## WMo2VTe8 (P3m1, #156), neutral vacancy on the Te sublattice (site 6 of 8), supercell of 36 atoms
DFT-r2SCAN results
total magnetic moment per cell: 5 Bohr magnetons
largest local spin magnetic moment μ_spin: 1.986 Bohr magnetons

## RuIrPd (P3m1), (11-20) surface, 6.8 Å film
DFT (LDA) results
remark: doubtful: it includes the strain energy of another functional's geometry
surface energy σ: 3.38 J/m^2

## La2Rh, thin film exposing the (11-20) face, roughly 8 angstroms thick
optB88-vdW results
WF: 2.45 eV

## MoSi2-type Au2Al (I4/mmm, #139), (101) facet, 15.6 Å thick film
r2SCAN+SOC results
average DOS within approximately ±0.2 eV of the Fermi level: 0.228 states/eV per atom

## Pd2Ni (P-1, #2)
DFT-r2SCAN results
average DOS within approximately ±0.4 eV of the Fermi level: 0.833 states/eV per atom
spin polarization around the Fermi energy: -55.97 %
largest local spin magnetic moment μ_spin: 1.133 Bohr magnetons

## CsCo2S2 (I4/mmm, #139), (100) facet, 5.6 Å thick film
TM results
average DOS within approximately ±0.2 eV of the Fermi level: 0.586 states/eV per atom
spin polarization around the Fermi energy: 4.38 %
largest local spin magnetic moment μ_spin: 0.309 Bohr magnetons

## RuCoNi (I4mm), (100) surface, 10.2 Å film
DFT (LDA) results
remark: doubtful
magnetization M: 0.72 μB per atom

## TaMo3Se6Te2 (P3m1, #156), Sc-for-Mo substitution (site 2 of 3), 1/9 substitution
SevenNet-l3i5 (machine-learned potential) results
remark: doubtful: it includes the strain energy of another functional's geometry
energy of substitution: -1.47 eV

## Ba2Mg6Sn3 (P-62m, #189), (10-10) facet, 7.6 Å thick film
DFT-r2SCAN results
WF: 3.10 eV

## Ir2As2TeSe (P21, #4)
DFT-PBEsol results
volume: 18.6 Å³ per atom

## Ag2Pd3Sn (C2/m, #12), (010) facet, 6.2 Å thick film
DFT-PBEsol results
average DOS within approximately ±0.2 eV of the Fermi level: 0.438 states/eV per atom

## CoPt2Cu2 (R3m)
MACE-MPA-0 (machine-learned potential) results
softest optical mode frequency at q = 0 (negative if unstable): 43.81 1/cm

## A-La2O3, (10-11) facet, 11.8 Å thick film
DFT-r2SCAN results
surface energy σ: 1.31 J/m^2

## W2Ir3Co3 (P-6m2, #187)
PET-OMat-S (machine-learned potential) results
c44: 139.2 GPa
Poisson's ratio ν_H in the Hill approximation: 0.269

## Pt3Ni3Ge2Si4 (Pmm2, #25), Al-for-Si substitution (site 3 of 4), 1/16 substitution
DFT-r2SCAN results
remark: doubtful: it includes the strain energy of another functional's geometry
energy of substitution: -0.77 eV

## Ti2ZrMoTe8 (P2/m, #10), two-dimensional crystal, 1-layer-thick film
HISS results
remark: not the ground state
largest local spin magnetic moment μ_spin: 2.363 Bohr magnetons

## BaAu2GaGe (P4/nmm, #129)
HSE12s+SOC results
average DOS within approximately ±0.2 eV of the Fermi level: 0.369 states/eV per atom

## TaNb4Ge3 (I4/mcm, #140), (100) facet, 10.1 Å thick film
rev-vdW-DF2 results
remark: doubtful: it includes the strain energy of another functional's geometry
surface energy σ: 2.63 J/m^2

## In4GaAlSb6 (Pmm2, #25), P-for-Sb substitution (site 1 of 6), 1/12 substitution
DFT-r2SCAN results
lattice parameter a: 5.800 Å
unit-cell edge length b: 5.277 Å
length of lattice vector c: 10.15 Å
doped-site bond distance d_avg, averaged over the 8 nearest neighbours: 3.073 Å
change in average atomic volume: -1.163 %

## ZrSi2O6 (C2/c, #15), As-for-O substitution (site 3 of 3), 1/24 substitution
MACE-MPA-0+D3(BJ) (machine-learned potential) results
energy of substitution: 6.45 eV

## Y2Co12P7 (P-6, #174)
BEEF-vdW results
average DOS within approximately ±0.4 eV of the Fermi level: 0.699 states/eV per atom
spin polarization around the Fermi energy: -18.20 %
largest local spin magnetic moment μ_spin: 0.969 Bohr magnetons

## Ga3PAsSb (P21, #4), Sn-for-Sb substitution, 1/8 substitution
DFT-r2SCAN results
remark: doubtful
energy of substitution: 0.86 eV

## y-Y2Si2O7, Fe-for-Si substitution (site 1 of 2), 1/8 substitution
DFT-HSE06 results
lattice parameter a: 5.022 Å
unit-cell edge length b: 8.110 Å
length of lattice vector c: 7.383 Å
doped-site bond distance d_avg, averaged over the 4 nearest neighbours: 1.764 Å
change in average atomic volume: 0.524 %

## L12 Pt3Sn (Pm-3m), (311) surface, 4.8 Å film
r2SCAN+D3(BJ)-ATM+SOC results
average DOS within approximately ±0.2 eV of the Fermi level: 0.684 states/eV per atom